Within r²SCAN, a Mn2Pd3(111) slab (space group Cmmm, no. 65) is found to have an electron work function of 4.3 eV.

Within r²SCAN, the (100) surface of CoNiSi (space group Pnma) is found to have an electron work function of 4.4 eV.